Bi1 Mg1 Rb1 (space group P4/nmm) by r²SCAN+rVV10 => net magnetic moment μ 0.00 μB per atom
Mn1 Na1 Ni1 O4 (space group P-1) by r²SCAN+rVV10 (remark: the magnetic order is undecided) => net magnetic moment μ 0.29 μB per atom
LuO(OH) (space group P21/m) by r²SCANh => net magnetic moment μ 0.00 μB per atom
Al1 Mn1 Si1 (space group P4/nmm) by PBE => net magnetic moment μ 0.00 μB per atom